Crystal; Symmetry; System; Functional; Result
CdCoC4N4Se4; I-4; -; HSE06; magnetic moment per atom 0.2 μB per atom
Rb2MgMnF6; Fm-3m, No. 225; no spin; WC; energy relative to the FM-initialized state 2774 meV per Mn atom